DFT results

According to SCAN, SnPbCSe in P3m1, no. 156 (remark: doubtful: it includes the strain energy of another functional's geometry) has a formation energy of 0.55 eV/atom.
According to SevenNet-l3i5 (machine-learned potential), Hf4Se5Te3 in Cm, no. 8 (Cm chemical order, 46% hetero-pairs) (remark: doubtful: it includes the strain energy of another functional's geometry) has a formation energy of -1.14 eV/atom.
At the DFT (PBEsol) level, PdCo in P-6m2, no. 187 shows a formation energy of 0.10 eV/atom.
At the DFT-LDA level, Mo2Se3Te in P-3m1, no. 164 (P-3m1 chemical order, 6% hetero-pairs) (remark: doubtful: it includes the strain energy of another functional's geometry) shows a formation energy of -0.59 eV/atom.
At the DFT (PBEsol) level, MgCuNF in P3m1 shows a formation energy of -0.69 eV/atom.
At the DFT (PBEsol) level, Ga2InScO6 in R3, no. 146 (R3 chemical order, 50% hetero-pairs) shows a formation energy of -2.26 eV/atom.
At the PBE+U level, AuEuSiGe2 in Cmmm, no. 65 shows a formation energy of -0.30 eV/atom.
According to PET-OMat-S (machine-learned potential), a sheet of Sn2Se3S has a formation energy of -0.35 eV/atom.
According to MACE-MPA-0 (machine-learned potential), Zn4MgO5 in I-4, no. 82 has a formation energy of -1.81 eV/atom.
At the MACE-MPA-0 (machine-learned potential) level, Zn4Mg3O7 in R3m, no. 160 (R3m chemical order, 14% hetero-pairs) shows a formation energy of -2.07 eV/atom.
At the LAK level, TiZrSi2 in Pmmm, no. 47 (remark: doubtful: it includes the strain energy of another functional's geometry) shows a formation energy of -0.40 eV/atom.
According to MACE-MPA-0 (machine-learned potential), CdHg3SeTe3 in Pmm2 has a formation energy of -0.28 eV/atom.